Simulation summary

LuPb2AsO6 (P4/mmm) | r2SCAN meta-GGA | formation energy -1.75 eV per atom
Pb2ZrNbO6 (R3m) | DFT (PBEsol) | formation energy -2.29 eV per atom
Pt2Ni3Ge2Si3 (P3m1) | DFT-LDA (remark: doubtful: it includes the strain energy of another functional's geometry) | formation energy -0.13 eV per atom
platinum nickel germanide (PtNiGe2) (Pmn2_1) | MS2 (remark: doubtful: it includes the strain energy of another functional's geometry) | formation energy -0.42 eV per atom
SnSSe (R3m) | DFT-LDA (remark: doubtful: it includes the strain energy of another functional's geometry) | formation energy -0.19 eV per atom
Au4Li intermetallic (R-3m) | RPBE | formation energy -0.18 eV per atom
aluminum indium gallium oxide (AlInGa2O6) (P-3m1) | vdW-DF | formation energy -2.04 eV per atom
terbium holmium cobalt germanide (TbHoCoGe2) (C2/m) | DFT (PBE) | formation energy -0.75 eV per atom